DFT results

Crystal & Symmetry & Method & Lowest q = 0 optical phonon frequency ν$_{opt}$ (minus sign if imaginary) [cm⁻¹] \\
\hline
FeNi$_{4}$Pd & F-43m & PBEsol & 47.02 \\